Simulation summary

r2SCAN+D3(BJ) run on 2H-NbSe2, calcium substitutional on niobium (Ca_Nb), 1 in 8 finished: a = 3.525 Å, lattice constant c = 12.79 Å, average distance from the impurity site to the 6 nearest atoms = 2.775 Å, change in average atomic volume = 3.088 %
r2SCAN run on N1 P1 V3 (Cmcm) finished: a = 3.099 Å, length of lattice vector b = 9.653 Å, lattice constant c = 7.338 Å, crystal density = 5.986 g/cm3, mean nearest-neighbor separation = 2.068 Å, minimum interatomic distance = 1.942 Å
r2SCAN run on Ca3 Mg1 O4 (Cmmm), antimony substitutional on magnesium (Sb_Mg), 1 in 4 finished: a = 6.609 Å, length of lattice vector b = 9.376 Å, lattice constant c = 3.397 Å, average distance from the impurity site to the 6 nearest atoms = 2.478 Å, change in average atomic volume = 3.533 %
r2SCAN run on ZnSnAsSb (Cc), Pb substituting for Sn, 1 in 8 finished: a = 8.635 Å, length of lattice vector b = 8.647 Å, lattice constant c = 7.465 Å, average distance from the impurity site to the 4 nearest atoms = 2.809 Å, change in average atomic volume = 0.699 %
r2SCAN run on Ag1 S4 Y1 Zr1 (Imma), iodine substitutional on sulfur (I_S) (next to 1 Ag, 2 Y and 1 Zr), 1 in 16 finished: a = 7.548 Å, length of lattice vector b = 8.033 Å, lattice constant c = 11.07 Å, average distance from the impurity site to the 4 nearest atoms = 3.080 Å, change in average atomic volume = 1.273 %
r2SCAN run on Ga1 O1 Sc3 (P63/mmc), aluminum substitutional on gallium (Al_Ga), 1 in 6 finished: a = 6.139 Å, lattice constant c = 5.106 Å, average distance from the impurity site to the 12 nearest atoms = 3.085 Å, change in average atomic volume = 0.548 %
HSE06 run on antifluorite Li2O finished: a = 4.567 Å; vs measured: a = 4.628 Å (antifluorite)
HSE06 run on Ba2 N2 Ni1 (I4/mmm) finished: a = 4.097 Å, lattice constant c = 12.81 Å, crystal density = 5.583 g/cm3, mean nearest-neighbor separation = 2.153 Å, minimum interatomic distance = 1.743 Å